When Si2H6/ScSi(010) (Sc/Si-terminated, axis convention c < a < b) is calculated with rev-vdW-DF2, the minimum bond length from adsorbed-species hydrogen to surface scandium is 2.00 Å, the minimum bond length from adsorbed-species silicon to surface scandium is 2.75 Å, the maximum Si–H bond distance in the adsorbate is 1.72 Å and the r(Si–Si) within the adsorbate is 2.36 Å.